DFT results

At the DFT-LDA level, a 2D sheet of Hf$_2$Zr$_2$SnS$_{10}$ in C2/m, No. 12 (2 monolayers) shows an orientationally averaged effective hole mass (harmonic average) of 0.329 m_0.